Sc3Ag3Au2 [P-62m, hexagonal] | r2SCAN | reflectivity at 450 nm: 47 % | reflectivity at 550 nm: 56 % | reflectivity at 633 nm: 60 % | reflectivity at 650 nm: 59 %
Ba2Ir2As2N [P-1, triclinic] | r2SCAN | reflectivity at 450 nm: 35 % | reflectivity at 550 nm: 36 % | reflectivity at 633 nm: 37 % | reflectivity at 650 nm: 38 %
Y2NiPt3Ga2 [P3m1, trigonal] | r2SCAN | reflectivity at 450 nm: 46 % | reflectivity at 550 nm: 55 % | reflectivity at 633 nm: 58 % | reflectivity at 650 nm: 59 %
Ba3Au4Bi4 [Immm] | r2SCAN+rVV10 | reflectivity at 450 nm: 47 % | reflectivity at 550 nm: 50 % | reflectivity at 633 nm: 52 % | reflectivity at 650 nm: 52 %